K4IBrCl2F4 (space group Amm2); r²SCAN0; calculated energy gap: 4.3 eV
GeSi3 (space group P-6m2), on the lattice of SnSi3; SCAN; calculated energy gap: 0.7 eV